Crystal & Space group & System & Theory & Remark & Theoretical band gap [eV] & expt. \\
\hline
In2GaAsSb2 & Pmn21 & +2.4% uniaxial strain along [100] & r²SCAN & doubtful: so small a gap may close between the k-points & 0.02 & - \\
wurtzite ZnO & - & +3.6% shear strain between [0001] and [11-20] & GW (G0W0 from PBE) & - & 1.60 & unstrained ZnO (P63mc): band gap 3.2 eV (300 K) \\